First-principles data

Formula	Symmetry	System	Method	Remark	κ_L at 300 K with 1 × 10²¹ defects/cm³ [W/(m·K)]
4H-SiC	P63mc	Mn on C's site, 4H polytype, quasi-cubic (k) C site, charge +1, 2 unpaired electrons, Mn relaxed off the site, like an interstitial beside a vacancy, no free-carrier scattering, averaged over directions	PBEsol (partly with r²SCAN force constants) + T-matrix and Boltzmann transport	the same calculation in r2SCAN missed its lab check on dopants that give free carriers; the defect's scattering is probably a little low; leaves out scattering by the defect's spin or reorientation; rough, as it's largely extrapolated to long waves; from a small supercell, whose images affect the defect strongly	56.2